First-principles data

Within r²SCAN+U, Li3WO4 (P-1) is found to have a calculated electronic band gap of 1.68 eV.
LiAg2BrCl2 (Cmc21) was studied in HSE06 hybrid DFT, where its calculated electronic band gap equals 3.28 eV.
CaBi2(O2)(PO4)2 (#43) was studied in r2SCAN meta-GGA, where its calculated electronic band gap equals 2.19 eV.
CaAlSnH (#156) was studied in HSE06 hybrid DFT, where its calculated electronic band gap equals 0.89 eV.
Within r2SCAN meta-GGA, NaCoNbS3 (#11) is found to have a calculated electronic band gap of 0.00 eV.
Within HSE06 hybrid DFT, MnICl (P21/c) is found to have a calculated electronic band gap of 3.71 eV.
Within r2SCAN meta-GGA, Nb2PdTe4 (#12) is found to have a calculated electronic band gap of 0.00 eV.
Within HSE06 hybrid DFT, AgCu2PdF8 (C2/m) is found to have a calculated electronic band gap of 0.37 eV.
Within HSE06 hybrid DFT, Y2MnCrO6 (P21/c) is found to have a calculated electronic band gap of 2.70 eV.
(C4H6O2N2)(C2H2O4)·2H2O (#2) was studied in HSE06 hybrid DFT, where its calculated electronic band gap equals 5.36 eV.
Within HSE06 hybrid DFT, Tl4YNp3S8 (R-3m) is found to have a calculated electronic band gap of 1.67 eV.
Within HSE06 hybrid DFT, PdP2S6 (#5) is found to have a calculated electronic band gap of 1.28 eV.
Within HSE06 hybrid DFT, Cs2Au2VTe4 (#21) is found to have a calculated electronic band gap of 0.79 eV.
Rb2SnBr2Cl4 (#139) was studied in HSE06 hybrid DFT, where its calculated electronic band gap equals 3.07 eV.
CoRuAlGe (#216) was studied in HSE06 hybrid DFT, where its calculated electronic band gap equals 0.00 eV.
Cu2ScSe3 (#12) was studied in HSE06 hybrid DFT, where its calculated electronic band gap equals 0.00 eV.
Within r2SCAN meta-GGA, AgCrTiS4 (#1) is found to have a calculated electronic band gap of 0.82 eV.
When ZrIr2 (Laves, Fd-3m) is measured, the band gap is 0 eV (a metal, no gap). ZrIr2 (#141) was studied in r2SCAN meta-GGA, where its calculated electronic band gap equals 0.00 eV.
C4H4Br2CuN8O6 (P21/c) was studied in r²SCAN+rVV10, where its calculated electronic band gap equals 1.56 eV.
Ba3PdO (#15) was studied in HSE06 hybrid DFT, where its calculated electronic band gap equals 0.00 eV.
Cs3Pr2PmSe6 (#12) was studied in HSE06 hybrid DFT (remark: 4f levels left out), where its calculated electronic band gap equals 2.57 eV.
BaMnAsF (#129) was studied in GW (G₀W₀@r²SCAN), where its calculated electronic band gap equals 1.84 eV.
Cu4TiS4 (#121) was studied in HSE06 hybrid DFT, where its calculated electronic band gap equals 2.38 eV.
Mn2RhS4 (#74) was studied in HSE06 hybrid DFT, where its calculated electronic band gap equals 0.14 eV.